Calculated properties

With r2SCAN, we obtain for the (211) surface plane of Sn2Mg4Ca (space group P42/mnm) (outermost layer Mg, subsurface MgSn) a work function of 3.72 eV. Calculations on Cl on O's site in Sb2(SO4)3 (space group P21/c) (site 4e at 0.09 0.55 0.24) with HSE06 yield a (+1/−1) level relative to the valence band maximum of 2.77 eV and a (+1/−1) level's depth below the conduction band minimum of 2.81 eV. With r2SCAN with HSE06 band edges, we obtain for a V(O) center in alpha-AlLi5O4 (site 8c at 0.23 0.24 0.75, in the growth that favours it most) (remark: further charges may be stable) a defect formation energy at mid-gap of 0.66 eV. With HSE06, we obtain for the (20-1) surface plane of Mn2Ba2As2O (space group C2/m) (outermost layer As, subsurface Mn, from the bulk band edges) an ionization potential (IP) of 4.71 eV.